Calculated properties

At the r2SCAN+rVV10 level, the reaction Ge2H6(g) → GeH3* + GeH3* (dissociative adsorption; GeH3 goes to the Ge atom and GeH3 to the Sn atom) at neighbouring atoms of two dimers in one row (bare Ge and bare Sn) on otherwise H-covered Ge(001)-2×1 (2.56 nm² cell) shows a length of the new Ge-Ge bond in the product of 2.42 Å and a length of the new Ge-Sn bond in the product of 2.61 Å.
According to r2SCAN+rVV10, the reaction GeH3SiH3(g) + H* → GeH3* + SiH4(g) (exchange with a surface group; the molecule's Ge atom gives one of its own H atoms to the leaving group, and takes the surface's) at a surface Ge atom on hydrogen-passivated germanium (110) surface (cell cross-section 1.36 nm² parallel to the surface) has a length of the new Ge-Ge bond in the product of 2.43 Å and a length of the new Ge-H bond in the product of 1.52 Å.